HgF (I4/mmm): theory against experiment

Lattice constant c: calculated: HSE 10.86 Å; vdW-DF3-opt2 10.97 Å; revPBE+D3 10.94 Å; vdW-DF-cx 10.94 Å; r²SCAN 10.97 Å; rVV10 11.12 Å; GGA-PBE 10.89 Å; GGA-PBEsol 10.88 Å; PBE0 10.88 Å; MS2 10.92 Å; r2SCAN0 10.94 Å; DFT-LDA 10.89 Å; optB86b-vdW 10.97 Å; r2SCAN+D3(BJ) 11.07 Å | measured: 10.9 Å (D3_1 type); 10.884 Å
Lattice constant a: calculated: HSE 3.834 Å; BEEF-vdW 4.026 Å; r2SCANh 3.668 Å; rVV10 3.697 Å; GGA-PBEsol 3.679 Å; revPBE 4.209 Å; r²SCAN 3.67 Å; GGA-PBE 3.895 Å; r2SCAN0 3.664 Å; DFT-LDA 3.536 Å; RPBE 4.328 Å; r2SCAN+D3 3.626 Å; LAK 3.728 Å; PBE0 3.814 Å | measured: 3.66 Å (calomel type (D3_1))